{"formula": "Au3CuSn4", "sg": "C2/m", "xc": "PBE+D3", "remark": "doubtful: it includes the strain energy of another functional's geometry", "formation energy per atom [eV atom⁻¹]": -0.08}
{"formula": "anatase-type ZrO2", "sg": "I41/amd", "case": "(110) surface, 5.7 Å film", "xc": "HSE06@PBE", "electron affinity χ [eV]": 2.10, "observed": "ZrO2 (phase not stated): electron affinity 2.07 eV"}